{"compound": "bare Pt(111)", "system": "one impact of a neutral 4 eV Xe atom, incident at 45° from the normal, on a line that passes 1.17 Å from Pt at the top and 1.94 Å from Pt at the top, slab at 0 K, depths below the host's highest atom, negative above it", "method": "r²SCAN molecular dynamics", "remark": "one trajectory, not a mean", "lattice kinetic energy of the slab at time 1.3 fs [eV]": 0.00, "lattice kinetic energy of the slab at time 27.2 fs [eV]": 0.00, "lattice kinetic energy of the slab at time 53.6 fs [eV]": 0.00, "lattice kinetic energy of the slab at time 80.2 fs [eV]": 0.00, "lattice kinetic energy of the slab at time 107.7 fs [eV]": 0.02, "lattice kinetic energy of the slab at time 137.3 fs [eV]": 0.21}
{"compound": "Si(100)-(2×1) surface with all dimers doubly occupied by Cl (one per dimer atom)", "system": "one impact of a neutral 50 eV Ar atom, incident at 75° from the normal, on a line that passes 1.52 Å from Cl 1.9 Å above the top and 0.90 Å from Cl 1.9 Å above the top, slab at 0 K, depths below the host's highest atom, negative above it", "method": "r²SCAN molecular dynamics", "remark": "one trajectory, not a mean", "lattice kinetic energy of the slab at time 119.5 fs [eV]": 3.07, "lattice kinetic energy of the slab at time 159.9 fs [eV]": 3.14, "lattice kinetic energy of the slab at time 411.9 fs [eV]": 3.85}
{"compound": "bare W(100) surface", "system": "one impact of a neutral 25 eV He atom, incident along the normal, on a line that passes 1.08 Å from W at the top and 1.44 Å from W 1.5 Å below the top, slab at 0 K, depths below the host's highest atom, negative above it", "method": "r²SCAN molecular dynamics", "remark": "one trajectory, not a mean", "lattice kinetic energy of the slab at time 12.4 fs [eV]": 0.24, "lattice kinetic energy of the slab at time 15.1 fs [eV]": 0.79, "lattice kinetic energy of the slab at time 19.1 fs [eV]": 1.71, "lattice kinetic energy of the slab at time 20.6 fs [eV]": 2.27, "lattice kinetic energy of the slab at time 28.7 fs [eV]": 3.41, "lattice kinetic energy of the slab at time 33.5 fs [eV]": 3.84}